First-principles data

When the gas-phase dissociation Si(OMe)3(OAc) → Si(OMe)3 + OAc is calculated with ωB97M-V//ωB97X-D3(BJ) (remark: not checked against measurements), the bond dissociation energy at 0 K is 5.55 eV.
We ran TASK on N-decorated O vacancy near the interface of amorphous HfO₂ on amorphous InGa₃Zn₂O₈ (a-InGa₃Zn₂O₈ side of interface 1, d = 0.7 Å) (remark: one site in one model; a metastable level in HSE06; the same calculation in HSE06 missed its lab check) and found that its (0/-1) charge transition level above the VBM of amorphous InGa₃Zn₂O₈ is 1.60 eV.
We ran r²SCAN on N diffusion in bulk fcc Rh (remark: this method missed its lab check) and found that its substitutional N energy relative to the most stable N site there is 1.39 eV and its energy penalty for interstitial occupancy by N relative to its most stable state there is 0.00 eV.
We ran ωB97M-V//ωB97X-D3(BJ) on gas-phase CoBr(CO)₂⁺ production via e⁻ + CoBr(CO)₃ → CoBr(CO)₂⁺ + CO + 2e⁻ (remark: not checked against measurements; far from the other functionals; a ground state's spin is unsure) and found that its thermochemical reaction threshold ΔE(0 K) is 9.26 eV.
When gaseous SbH2Me (name: dihydrido(methyl)antimony) is calculated with binary-encounter-Bethe (BEB) theory on Hartree-Fock orbitals with an ωB97M-V threshold (remark: not checked against measurements), the Maxwellian electron-impact ionization rate coefficient at T_e = 2 eV is 3.9e-16 m³/s, the Maxwellian electron-impact ionization rate coefficient at T_e = 3 eV is 2.7e-15 m³/s, the Maxwellian electron-impact ionization rate coefficient at T_e = 5 eV is 1.6e-14 m³/s and the Maxwellian electron-impact ionization rate coefficient at T_e = 10 eV is 7.1e-14 m³/s.
When SiI₂CH₂CHCH₂(ads) → CH₂CHCH₂(ads) + SiI₂(ads) on mixed-terminated (Co/Si) CoSi(100) is calculated with harmonic transition-state theory on RPBE//rev-vdW-DF2 (remark: close to its periodic image, so may depend on the cell's size), the log10 k_b (s⁻¹ per site, unit coverages) at 300 °C is 4.1.
We ran transition-state theory on RPBE with r2SCAN+rVV10's prefactor on an isolated Cu adatom at the A step of stepped Al(111) (square microfacet) (remark: the same calculation in r2SCAN+rVV10 missed its lab check on barriers) and found that its hopping rate per path for step descent at 25 °C is 1.3e+08 s⁻¹, its hopping rate per path for step descent at 100 °C is 1e+09 s⁻¹, its hopping rate per path for step descent at 250 °C is 1e+10 s⁻¹ and its hopping rate per path for step descent at 400 °C is 3.6e+10 s⁻¹.
When Ge on Sn's site beside a vacancy of S in free-standing monolayer 1T-SnS2 is calculated with rev-vdW-DF2 (remark: a lower bound, as the guest's own compounds aren't counted; not checked against measurements), the neutral defect formation energy (Sn-rich, Ge from diamond-structure Ge) is 1.39 eV and the neutral defect formation energy (S-rich, Ge from diamond-structure Ge) is 0.84 eV.
We ran r²SCAN on an O atom (bonded to 3 In and 1 Zn; 3.40 Å from the defect) at an O vacancy (charge +2; the missing O was bonded to 1 In, 1 Ga and 2 Zn; nearest metals Zn at 1.9 Å, In at 2.4 Å, Zn at 2.8 Å, Ga at 2.8 Å and Ga at 3.6 Å) in amorphous In-Ga-Zn oxide (In:Ga:Zn = 2:1:1) (remark: such values missed their lab check; a learned potential made the glass; includes a lasting rearrangement of the glass) and found that its electric quadrupole coupling constant C_Q of the O-17 nucleus is 2.20 MHz and its electric-field-gradient (EFG) asymmetry η is 0.88.
We ran HISS on a V_Ga + 2H complex near the amorphous SiO₂/amorphous InGaZnO₄ interface (a-InGaZnO₄ side of interface 1, d = 2.6 Å) (remark: one site in one model; includes a wider rearrangement of the stack; an unsure charge correction; the same calculation in HSE06 missed its lab check) and found that its (+4/+1) charge transition level above the VBM of amorphous InGaZnO₄ is 1.08 eV.
We ran rev-vdW-DF2 on W(OH)F4 adsorbed on Si-terminated tetragonal WSi2(112) (remark: some starts fell apart, so it may be short-lived) and found that its d_O–H of the adsorbed species is 0.98 Å.
We ran r2SCAN+rVV10 on a shorted capacitor of polar (Pca21) Hf0.5Zr0.5O2 (001) between W(110) electrodes (8 cation planes thick, ordered alloy, bcc W strained to fit the film, abrupt single-domain model, polarization counted from cubic fluorite, with 1/2 O removed and 1/2 F added for each outermost cation at its top interface, polarized away from the top interface, planes counted from the interface that the polarization points away from) (remark: not checked against measurements) and found that its PDOS of cation plane 1 at the Fermi level is 0.075 per eV per cation, its PDOS of cation plane 2 at the Fermi level is 0.0037 per eV per cation, its PDOS of cation plane 3 at the Fermi level is 0.00028 per eV per cation, its PDOS of cation plane 4 at the Fermi level is 2.2e-05 per eV per cation, its PDOS of cation plane 5 at the Fermi level is 5.4e-05 per eV per cation and its PDOS of cation plane 6 at the Fermi level is 0.00059 per eV per cation.